Formula  Space group  System  Method  Remark  Result  expt.
LiNbO3-type TiZnO3  -  [0001] axis strained uniaxially by -4.5%  DFT (PBEsol)  -  energy relative to the unstrained cell 13.19 meV/atom; uniaxial stress, positive in tension -9.162 GPa  -
Y2GeO5  Cmc21  -  r2SCAN meta-GGA  -  electron effective mass 0.56 m_e  -
ZrTaV2Ge2  P4mm  -  PET-OMAD-S (machine-learned potential)  -  volume 15.6 Å³/atom  -
Mg4CdSSe4  #44  -  PET-OMAD-S (machine-learned potential)  -  bulk modulus 48 GPa  -
LuGeNO2  #74  -  DFT (PBEsol)  -  lowest optical phonon at the zone centre (negative if imaginary) -128.0 cm⁻¹; mean electronic relative permittivity 6.128; long-wavelength refractive index (mean over directions) 2.476  -
Au2Si  Cmcm  -  r2SCAN meta-GGA  -  density of states within about 0.2 eV of the Fermi level 0.195 states/eV per atom; energy relative to the Fm-3m structure 30.32 meV/atom  -
HgAg2GeTe4  #82  -  HSE06 hybrid DFT  -  formation energy -0.20 eV/atom  -
InCuSb  #129  fixed AuInSb cell  HSE06 hybrid DFT  -  density of states within about 0.2 eV of the Fermi level 0.493 states/eV per atom  -
Ga2Al3P5  R3m  -  TASK  -  calculated band gap 2.33 eV  -
Al3TaTi2  #10  -  MACE-MPA-0 (machine-learned potential)  -  shear modulus (Hill average) 68.93 GPa; Young's modulus (Hill average) 178.5 GPa; Poisson's ratio (Hill average) 0.295; longitudinal speed of sound in a polycrystal 6.244 km/s; transverse speed of sound in a polycrystal 3.368 km/s; elastic Debye temperature 441.5 K  -
LaAg2Al3  P6/mmm  -  PET-OMAD-S (machine-learned potential)  -  elastic constant C44 43.58 GPa; Poisson's ratio (Hill average) 0.265; longitudinal speed of sound in a polycrystal 4.801 km/s; transverse speed of sound in a polycrystal 2.714 km/s; elastic Debye temperature 334.6 K  -
TiCu4Te4  #121  -  r2SCAN meta-GGA  -  density 6.309 g/cm³; mean distance to the nearest neighbour 2.569 Å; lattice constant a 5.955 Å; lattice constant c 12.06 Å; mean distance from the Te site to its 5 nearest neighbours 2.603 Å  -
NiCoLaP2  #119  biaxially strained by -1% in the (001) plane  HSE12  doubtful: it relaxed to a cell whose proportions differ from the given one's by over 8%  calculated band gap 0.00 eV  -
NiV5  #10  biaxially strained by +1% in the (001) plane  BEEF-vdW  -  calculated band gap 0.00 eV  -
Al3In3P5N  #156  -  PET-MAD-S 1.6 (machine-learned potential)  without LO-TO splitting  highest zone-center phonon 710 cm-1  -
CuCsS  #63  [010] axis strained uniaxially by -1.2%  PET-OMat-S (machine-learned potential)  -  volume 34.4 Å³/atom  -
TaZrSi2Te2  #74  -  HSE06+D3(BJ)  -  density of states within about 0.4 eV of the Fermi level 0.261 states/eV per atom; shear modulus (Hill average) 58.18 GPa; Young's modulus (Hill average) 140.3 GPa; highest zone-centre vibration of the computed cell 422.3 cm⁻¹; energy of mixing from TaSiTe and ZrSiTe in the P4/nmm structure 16.92 meV/atom; Poisson's ratio (Hill average) 0.206  -
thortveitite-type Sc2Si2O7  -  +1% [001] uniaxial strain, lateral dimensions fixed  DFT (PBEsol)  without LO-TO splitting  highest zone-center phonon 1120 cm-1  -
Al5GaPAs5  #156  biaxially strained by -1.2% in the (0001) plane  DFT (PBEsol)  -  static dielectric constant 11.8  -
CuYGe  #186  -  DFT (PBEsol)  -  formation energy -0.74 eV/atom  -
Ga3In5N8  #8  -  HISS  -  calculated band gap 1.92 eV  -
Mg2SiO4  #164  biaxially strained by +1.5% in the (0001) plane  GW (G0W0 from r²SCAN)  -  calculated band gap 7.69 eV  unstrained Mg2SiO4 (forsterite, Pnma): band gap = 8.8 eV
TiBaAs2  #194  +3.6% (0001) biaxial strain, out-of-plane dimension fixed  MS2  -  density of states within about 0.2 eV of the Fermi level 0.260 states/eV per atom  -
Zn2In2MgSr  #164  -  DFT (PBEsol)  without LO-TO splitting  highest zone-center phonon 182 cm-1  -